First-principles data

- KInCr2F6 (space group I422): r2SCAN+U magnetization M 0.0 μ_B/atom
- cubic Cs3 F6 Y1 (space group Fm-3m): hybrid DFT (HSE06) calculated E_g^dir 7.88 eV